DFT results

According to r2SCAN, Y3IrO (100) (Cmcm, No. 63) (7.3 Å film) has a WF of 3.11 eV.
At the r2SCAN+D3(BJ)-ATM level, the (110) surface plane of Nb2O3 (niobium sesquioxide) (C2/c, No. 15) (8.8 Å film) shows a WF of 4.12 eV.
According to HSE06, Zr2TaFe (110) (P4mm, No. 99) (6.6 Å film) (remark: doubtful) has a WF of 4.00 eV.
According to HISS, NbFeIrAl (110) (F-43m, No. 216) (6.4 Å film) has a WF of 4.77 eV.